- hafnium orthosilicate (HfSiO4) [I4_1/amd], (100)-oriented surface, against: Si: band alignment (HSE06, as a correction to r²SCAN+rVV10) HSE06 conduction band offset relative to silicon 2.50 eV, hole barrier height from Si (HSE06) 3.65 eV, lowest barrier to carrier injection from silicon with the HSE06 hybrid functional 2.50 eV